## strontium (space group Im3̄m), +0.75% biaxial strain in the (111) plane
LDA results
density of states within about 0.2 eV of the Fermi level: 1.007 states/eV per atom
mean Fermi velocity: 3.228 10⁵ m/s
energy relative to the unstrained cell: 0.588 meV/atom
mean in-plane stress, positive in tension: 0.275 GPa

## AlCr₅Si₄ (space group P4/mmm)
OFR2 results
density of states within about 0.2 eV of the Fermi level: 0.665 states/eV per atom
largest spin moment on one atom: 2.269 μB